First-principles data

ScCo₂NiC (scandium cobalt nickel carbide) (space group No. 123) by r2SCAN meta-GGA -> density of electronic states at εF 0.33 per eV per atom
intermetallic Y₂RhAl (space group No. 11) by r2SCAN meta-GGA -> yttrium 4d density of states at the Fermi energy per eV per yttrium atom 0.88, rhodium 4d density of states at the Fermi energy per eV per rhodium atom 0.30, aluminum 3p density of states at the Fermi energy per eV per aluminum atom 0.73